Calculated properties

HSE06-D3(BJ)//r2SCAN+rVV10 gives the reaction O-H* + Co(acac)2 → O-Co(acac)* + Hacac (first ligand exchange) on α-cristobalite SiO2(101) with single silanols (one OH per surface Si) at 4.9 per nm² (slab model with a 1.63 nm² lateral cell) (remark: not checked against measurements) a desorption energy of the gaseous product of 1.10 eV.
optB88-vdW//rev-vdW-DF2 gives CH3CCH3* on Al/Cu-terminated η2-CuAl(001), Miller indices in the b < c < a setting (remark: the same calculation in rev-vdW-DF2 missed its lab check) a formation energy with CH4(g) and H2(g) as reference states of 1.94 eV.
r2SCAN ΔSCF on HSE06 geometries gives a Si atom (bonded to 3 O at 1.60 to 1.64 Å and 1 N at 1.85 Å; bonded to the added N; 1.3 Å into the amorphous SiO2 from the interface) at an O vacancy with added N (charge +3; 0.6 Å into the amorphous SiO2 from the interface) in a stack of m-HfO2(001) on a-SiO2 (remark: atoms' shifts narrowly missed their lab check; one small model of the interface; includes a wider rearrangement of the stack; atoms move off their sites; the atoms were relaxed in a higher electronic state; a final state kept from drawing electrons into an empty level; the frozen core made Si's shifts 12% too large in test molecules) a Si 2p chemical shift relative to the same atom in the absence of the defect of 1.13 eV.
B2GP-PLYP-D3(BJ)//ωB97X-D3(BJ) predicts that the gas-phase ion-pair formation e⁻ + NbF4(NHtBu) → NbF4⁻ + NHtBu⁺ (rearranged) + e⁻ (remark: not checked against measurements) has a thermochemical threshold at 0 K of 6.81 eV.
r2SCAN predicts that Be on Al's site next to Hf on Al's site in wurtzite AlN (space group P63mc) (charge +1, C1 symmetry) has a ⟨d(Be–N)⟩ over 3 N neighbors of the defect Be of 1.709 Å and a net spin magnetic moment of 1 μB.
a mean-field microkinetic model on rev-vdW-DF2 (worse than guessing on published processes) gives thermal Ir ALD on Ir(100) with (EtCp)Ir(COD) as the precursor and O2 as the co-reactant (doses: 10 Pa for 2 s then 100 Pa for 10 s, with 5 s purges, cod: 1,5-cyclooctadiene) (remark: this model missed its lab check; the model has no sink for the precursor's carbon, so any that stays limits growth; self-limited growth) a net Ir atom uptake per ALD cycle at 300 °C of 1.7 atoms/nm².
r2SCAN+rVV10 predicts that the polar Pca2₁ phase of ZrO2 with 12.5 cat.% Y and compensating vacancies on 3.12% of O sites (epitaxial constraint: polar phase (111), biaxial strain 0%, orientation of lowest energy for this phase, 1 SQS, Zr28Y4O62) (remark: not checked against measurements) has a pseudocubic lattice parameter, shortest axis of 5.106 Å, a middle pseudocubic lattice parameter of 5.160 Å and a longest pseudocubic lattice constant of 5.280 Å.
r2SCAN+rVV10 predicts that a 2-atom Mg cluster on Pt(111) (lowest form found, unreacted with the surface) (remark: this method missed its lab check; the program warned about an electronic state) has an Eb = [n E_adatom/slab − E_cluster/slab − (n − 1) E_slab]/n of -0.14 eV, an energy required to detach a single atom from the cluster onto the bare surface as an isolated adatom of -0.28 eV, an excess energy per atom relative to the bulk metal of -1.55 eV and a per-atom atomisation energy of the adsorbed cluster into gas-phase atoms, leaving the clean slab of 3.37 eV.
harmonic transition-state theory on RPBE//rev-vdW-DF2 gives the reaction SiH3CH3* → CH3* + SiH3* on Si-terminated MnP-type RhSi(011) (axes b < a < c) precovered with 4.4 PF3 per nm² (slab area 1.58 × 10⁻¹⁴ cm² per cell) (remark: only an estimate, as no saddle converged) a log10 of the backward rate constant in site⁻¹ s⁻¹ at 300 °C and unit coverages of -5.0 and a log10 of the probability of reaction per impinging gas molecule at 300 °C, provided the layer does not block it of -30.7.
r2SCAN+rVV10//rev-vdW-DF2 gives the dissociation of adsorbed SiCl3I into adsorbed SiCl3 and I on Mo/Si-terminated tetragonal MoSi2(110) (remark: the same calculation in rev-vdW-DF2 missed its lab check) an activation barrier relative to the adsorbed reactant of 0.20 eV and an ETS relative to the gas-phase reactant of -1.92 eV.
r2SCAN+rVV10 gives the etch step ClF3(g) → ClF (near the surface, with no covalent bond to it) + F (on 1 As) + F (on 1 In) (ClF3 breaking its Cl-F bond) on bare In0.5Ga0.5As(110) (1.46 nm² cell) (remark: the alloy is an ordered stand-in) a zero-point energy term in the adsorption energy of the pre-reaction complex of 0.01 eV.
r2SCAN gives diffusion of arsenic-site tellurium via arsenic vacancies in cubic gallium monoarsenide (path: the lowest for long-range travel, charge -2) (remark: a rival form or path lies close; this method missed its lab check) a lowest principal value of the elastic dipole difference, saddle point minus orientation-averaged ground state (positive = expansive) of -19.6 eV, an intermediate principal value of the saddle-point elastic dipole tensor relative to the orientation-averaged ground state (positive = expansive) of 0.5 eV and a max. principal value of the migration dipole tensor, transition state minus orientational average of the ground state (> 0 for expansion) of 7.0 eV.
RPBE gives Co diffusion along the Σ13 (431)[-111] symmetric tilt grain boundary in fcc Cu (remark: the same calculation in r2SCAN missed its lab check) a ΔE for moving the solute from its most stable bulk Cu site to the segregation site (negative = downhill) of 0.01 eV.
HSE06-D3(BJ)//r2SCAN+rVV10 predicts that the reaction GaEt3 → GaEt2* + Et* (dissociative adsorption) on bare monoclinic HfO2(-111) (1.31 nm² cell) (remark: not checked against measurements) has a reactant adsorption energy (negative if bound) of -2.02 eV, an E_rxn (product vs. separated reactants) of -1.55 eV and a reaction energy relative to the separated reactants, product at the best site found of -1.82 eV.
PBEsol on HSE06 geometries predicts that a pair made of fluorine at the oxygen position and niobium at the zirconium position in monoclinic zirconium(IV) oxide (space group No. 14) (charge +1, spin 1/2, on the O site with 3 Zr at a mean 2.09 Å, about C1 symmetry, nucleus: Nb with 6 O at 1.99 to 2.22 Å and 1 F at 2.23 Å, part of the defect and with the most spin) (remark: not checked against measurements) has a ⁹³Nb quadrupolar coupling constant (CQ) of 91.1 MHz.
harmonic transition-state theory on RPBE//rev-vdW-DF2 predicts that the HCOOH* → HCOO* + H* step on the (10-15) facet of Ru precovered with 2.2 TMM per nm² (1.35 nm² cell, tmm: trimethylenemethane) (remark: the layer rearranges into a lower form than its reference; an adsorbed state may be short-lived; the layer has a lower arrangement that the search missed; the barrier may be too high, as the path starts above the reactants' lowest state; counts from the reactant's rearranged layer; the top may be too high, as its layer is in a higher form than the reactant's; the search may have missed a lower arrangement of the layer) has a log10 kf(200 °C) in s⁻¹ of 10.8, a log10 kf(300 °C) in s⁻¹ of 11.4 and a log10 kf(400 °C) in s⁻¹ of 11.7.